Calculated properties

rutile tin(IV) oxide (P42/mnm, No. 136), (110) facet; the study of adsorption in HSE06+D4 (starting from r2SCAN+rVV10's structures); adsorption energy of CO by HSE06+D4 -0.64 eV
Cu16Zn8InSn7HTe7Se24 (Cm, No. 8); HSEsol; density 5.80 g/cm³; energy above competing phases 47 meV/atom